First-principles data

We ran r2SCAN+rVV10 on an MFM capacitor at V = 0 (film: Pca21 Hf0.5Zr0.5O2 (001), both electrodes: TiN (111) with Ti termination) (8 cation planes thick, ordered alloy, rock-salt TiN strained to fit the film, single domain, polarization counted from cubic fluorite, with Si in place of all the outermost cations at its top interface, polarized away from the top interface, at the interface that the polarization points away from) (remark: not checked against measurements; an interface reacted; the film became distorted at an interface; the film reconstructed here) and found that its areal density of O(film)–Ti(electrode) contacts is 22.7 per nm², its minimum O(film)–Ti(electrode) interatomic distance d_min is 1.99 angstrom, its average length of interfacial contacts between O atoms of the film and Ti atoms of the electrode is 2.17 angstrom, its areal density of Si(film)–Ti(electrode) contacts is 10.1 per nm², its minimum Si(film)–Ti(electrode) interatomic distance d_min is 2.43 angstrom and its average length of interfacial contacts between Si atoms of the film and Ti atoms of the electrode is 2.84 angstrom.